Calculated properties

Calculations on Sr2IrSbN in P4/mmm, tetragonal with r²SCAN+rVV10 yield a principal EFG component V_zz at the Ir site of -61.0 ×10²¹ V/m² and a (V_xx − V_yy)/V_zz at the Ir site of 0.00.
Calculations on substitutional manganese on the scandium site in Sc3Ga5O12 in Ia-3d, cubic (at the allowed chemical potentials that minimize its formation energy) with r²SCAN with HSE06 band edges (remark: further charges may be stable) yield a formation energy in the +4 charge state with the Fermi level at the valence band maximum of -0.13 eV, a formation energy in the +2 charge state with the Fermi level at the valence band maximum of -0.63 eV and a formation energy in the 0 charge state with the Fermi level at the valence band maximum of 1.32 eV.
With r²SCAN, we obtain for TiNb3Mn8 in Cm, monoclinic a convex hull distance ΔE_hull of 33 meV atom⁻¹.
With r²SCAN, we obtain for the interface between amorphous Ba0.8Nb0.2O1.3 and Si (remark: a learned potential made the glass; this method failed its lab check) a volumetric mass density of the gate dielectric of 4.786 g/cm3 and an insulator's high-frequency relative permittivity ε_∞ of 3.315.
With r²SCAN with spin–orbit coupling, we obtain for MnAg2Au8 in C2/m a MAE/V of 0.0030 MJ/m³ and a magnetocrystalline energy of 0.0036 meV per magnetic atom.
With r²SCAN with spin–orbit coupling, we obtain for CsBeCrSe3 in Cmcm, orthorhombic an orbital contribution to the Cr magnetic moment with spins oriented along the a axis of 0.001 μB and a m_orb(Cr) for M ∥ b of 0.006 μB.
Calculations on V2IrPd in P4/mmm, tetragonal with r²SCAN yield an Ir quadrupolar coupling magnitude of 160 MHz and a maximum iridium nuclear quadrupole resonance (NQR) frequency of 79.9 MHz.
With r²SCAN with spin–orbit coupling, we obtain for valence-band holes in iridium(IV) selenide in Pnma, orthorhombic (remark: The undoped crystal's own electrons and holes change the coefficient by 10 μV/K or more up to 10²¹ per cm³ at 300 K, up to 10²¹ at 600 K and up to 10²¹ at 900 K, and the second set's often at heavier doping and lower temperature too. Those values hang on the overlap, and on giving electrons and holes the same relaxation time. r2SCAN can close a real gap) a maximum S²σ/τ at 300 K of 4.9 ×10¹⁰ W/(m K² s) and a maximum S²σ/τ at 600 K of 8.9 ×10¹⁰ W/(m K² s).
Calculations on La2AuSb in Cmcm with r²SCAN+rVV10 yield a principal EFG component V_zz at the Au site of 19.3 ×10²¹ V/m², a (V_xx − V_yy)/V_zz at the Au site of 0.19, an Au quadrupolar coupling magnitude of 256 MHz, a maximum gold nuclear quadrupole resonance (NQR) frequency of 129 MHz and a (V_xx − V_yy)/V_zz at the Sb site of 0.36.
With r²SCAN, we obtain for iridium-193 Mössbauer spectra of Ni2RuIr2 in Immm, orthorhombic a Mössbauer quadrupole splitting of iridium of -1.09 mm/s, a principal EFG component V_zz at the Ir site of -6.27 ×10²¹ V/m² and a (V_xx − V_yy)/V_zz at the Ir site of 0.91.
Calculations on MgTcF6 in P-31c, trigonal with r²SCAN with spin–orbit coupling yield an orbital moment of Tc for c-axis magnetisation of -0.054 μB, an orbital moment of F for c-axis magnetisation of 0.003 μB, an orbital magnetic moment of technetium with spins along [1 −1 0] of -0.056 μB and an orbital magnetic moment of fluorine with spins along [1 −1 0] of 0.003 μB.
With r²SCAN+rVV10 with HSE06 band edges, we obtain for P-62m Pd2Si(10-10) on F-43m GaAs(110) (remark: this method failed a lab check: a barrier's change between two metals on one substrate) a Schottky barrier height for electrons of 0.84 eV and a Schottky barrier height for holes of 0.46 eV.
With r²SCAN, we obtain for BaSrLa2Ir in P4/mmm, tetragonal a principal EFG component V_zz at the Ir site of -34.5 ×10²¹ V/m², a (V_xx − V_yy)/V_zz at the Ir site of 0.00, an Ir quadrupolar coupling magnitude of 681 MHz and a maximum iridium nuclear quadrupole resonance (NQR) frequency of 341 MHz.
Calculations on BaY2Mg9 in R-3m with r²SCAN yield a second-order elastic constant C11 of 65.1 GPa, a second-order elastic constant C12 of 21.3 GPa, a second-order elastic constant C13 of 19.7 GPa, a second-order elastic constant C33 of 72.3 GPa, a second-order elastic constant C44 of 23.8 GPa and a second-order elastic constant C14 of 2.7 GPa.
With r²SCAN with spin–orbit coupling, we obtain for La2CoPtN in P4/mmm, tetragonal a MAE/V of 0.35 MJ/m³ and a magnetocrystalline energy of 0.22 meV per magnetic atom.
Calculations on Ca3Ni6Sn2 in Im-3m, cubic with r²SCAN yield a ΔE_f of -0.24 eV atom⁻¹.
Calculations on Na2Tl2OsO6 in C2/m, monoclinic with r²SCAN shifted to the HSE06 gap with spin–orbit coupling yield a linear absorption coefficient (direct transitions, 589 nm) of 29 per μm.
With r²SCAN+rVV10, we obtain for Rb2Au2TiS4 in P42/mcm, tetragonal an Au quadrupolar coupling magnitude of 145 MHz and a maximum gold nuclear quadrupole resonance (NQR) frequency of 73.4 MHz.
With r²SCAN, we obtain for LaNi3Pt2 in P6/mmm, hexagonal a principal EFG component V_zz at the Pt site of -20.6 ×10²¹ V/m² and a (V_xx − V_yy)/V_zz at the Pt site of 0.00.
With r²SCAN+rVV10 with HSE06 band edges, we obtain for P4/nmm LaCuOSe(102) on Pbca ZnSb(010) (remark: this method missed its lab check) an electron barrier from the substrate into the film of 1.32 eV.
With r²SCAN with HSE06 band edges, we obtain for substitutional molybdenum on the niobium site in rubidium niobate in P4mm, tetragonal (at the allowed chemical potentials that minimize its formation energy) (remark: further charges may be stable) a formation energy in the +1 charge state with the Fermi level at the valence band maximum of -1.80 eV.
Calculations on valence-band holes in CsCa(N3)3·H2O in P-1, triclinic with HSE06 with spin–orbit coupling (remark: The holes are so heavy that they may hop rather than move in bands, which the calculation assumes) yield a maximum S²σ/τ at 600 K of 7.4 ×10¹⁰ W/(m K² s) and a maximum S²σ/τ at 900 K of 8.8 ×10¹⁰ W/(m K² s).
With r²SCAN with spin–orbit coupling, we obtain for MoMnB2 in Amm2, orthorhombic a MAE/V of 0.80 MJ/m³ and a magnetocrystalline energy of 0.19 meV per magnetic atom.
Calculations on Eu3IrO7 in Cmcm with r²SCAN yield a principal EFG component V_zz at the Ir site of -19.7 ×10²¹ V/m², a (V_xx − V_yy)/V_zz at the Ir site of 0.16, an Ir quadrupolar coupling magnitude of 389 MHz and a maximum iridium nuclear quadrupole resonance (NQR) frequency of 195 MHz.